DFT results

an SnS-type monolayer of Ge2SSe (Ge and S above, Ge and Se below), in a form with the polar displacement turned along the zigzag axis, on the polar form's lattice | PBEsol (remark: not checked against measurements) | energy relative to the polar form 60.71 meV per 4-atom cell
2D SnGeTe2 (SnS prototype), top Ge+Te, bottom Sn+Te, in a form with no polar shift, on the polar form's lattice | HSE06 on r²SCAN+rVV10 geometries (remark: not checked against measurements) | energy relative to the polar form 130.16 meV per 4-atom cell
SnS-type SnSiSSe monolayer with Si and S on top and Sn and Se on the bottom, in a form with no polar shift, on its own relaxed lattice | LDA (remark: not checked against measurements; the gap closes away from the polar form, so it's sensitive to the k-mesh) | energy relative to the polar form 242.42 meV per 4-atom cell
monolayer of PbTe isostructural with SnS, in a form with no polar shift, on its own relaxed lattice | PBEsol (remark: not checked against measurements; it has no polar well) | energy relative to the polar form 0.00 meV per 4-atom cell
2D SnSiSe2 (SnS prototype), top Si+Se, bottom Sn+Se, in a form with the polar displacement along the diagonal, on its own relaxed lattice | r2SCAN (remark: not checked against measurements; the gap closes away from the polar form, so it's sensitive to the k-mesh) | energy relative to the polar form 131.35 meV per 4-atom cell
an SnS-type monolayer of Sn2SeTe (Sn and Se above, Sn and Te below), in a form with the polar displacement along the diagonal, on its own relaxed lattice | r2SCAN (remark: not checked against measurements) | energy relative to the polar form 29.29 meV per 4-atom cell
monolayer of SnSe isostructural with SnS, at -2% biaxial strain, in a form that is relaxed from a start with the two planes slid opposite ways, and the metals close together between the chalcogens, on the polar form's lattice | LDA (remark: not checked against measurements; the gap closes, so it's sensitive to the k-mesh; it has no polar well) | energy relative to the polar form 317.38 meV per 4-atom cell
2D SnGeSe2 (SnS prototype), top Ge+Se, bottom Sn+Se, in a form with no polar shift, on its own relaxed lattice | r2SCAN (remark: not checked against measurements) | energy relative to the polar form 158.89 meV per 4-atom cell
an SnS-type monolayer of SnSiSeTe (Si and Se above, Sn and Te below), in a form that is relaxed from a start with the two planes slid opposite ways, and the metals close together between the chalcogens, on the polar form's lattice | r²SCAN+rVV10 (remark: not checked against measurements; the gap closes away from the polar form, so it's sensitive to the k-mesh) | energy relative to the polar form -365.58 meV per 4-atom cell
an SnS-type monolayer of SnS, at -2% biaxial strain, in a form that is relaxed from a start with the two planes slid opposite ways, and the metals close together between the chalcogens, on the polar form's lattice | LDA (remark: not checked against measurements; the gap closes, so it's sensitive to the k-mesh; it has no polar well) | energy relative to the polar form 521.20 meV per 4-atom cell
an SnS-type monolayer of SnGeSSe (Ge and S above, Sn and Se below), in a form with the polar displacement turned along the zigzag axis, on the polar form's lattice | LDA (remark: not checked against measurements) | energy relative to the polar form 128.55 meV per 4-atom cell
monolayer of SiTe isostructural with SnS, in a form with no polar shift, on the polar form's lattice | PBEsol (remark: not checked against measurements; the gap closes away from the polar form, so it's sensitive to the k-mesh; the gap closes, so it's sensitive to the k-mesh) | energy relative to the polar form 33.79 meV per 4-atom cell
an SnS-type monolayer of SiSe, in a form with no polar shift, on the polar form's lattice | HSE06 on r²SCAN+rVV10 geometries (remark: not checked against measurements) | energy relative to the polar form 1144.61 meV per 4-atom cell
an SnS-type monolayer of GeTe, in a form with no polar shift, on its own relaxed lattice | LDA (remark: not checked against measurements; the gap closes, so it's sensitive to the k-mesh) | energy relative to the polar form 8.57 meV per 4-atom cell